Simulation summary

crystal, space group, case, functional, computed band gap [eV]
monoclinic TlAsH₄, No. 5, -, DD-r2SCANH, 1.23
KMg4PAs2, P4/mmm, at 3 GPa, TASK, 1.83
Pt2NiAl3, P4/mmm, -, DFT-HSE06, 0.00
rhombohedral sodium lanthanum indium chloride NaLaIn₂Cl₆, No. 146, -, WC, 3.45